| Formula | System | Functional | Remark | Electric quadrupole coupling constant C_Q of the O-17 nucleus [MHz] |
|---|---|---|---|---|
| a-InGaZnO4 at a low density of 4.75 g/cm³ | O atom (bonded to 1 In, 1 Ga and 1 Zn; 3.99 Å from the defect) at interstitial H (charge -1; as a hydroxyl; nearest metals Ga at 2.4 Å, Ga at 2.5 Å, Zn at 2.5 Å, Zn at 3.2 Å and In at 3.4 Å) | LAK on r²SCAN geometries | such values missed their lab check; a learned potential made the glass; metals trap two of the electrons, and in HSE06 such forms are almost never as stable as charge +1; includes a lasting rearrangement of the glass; the sign means little, as η is near 1 | -4.20 |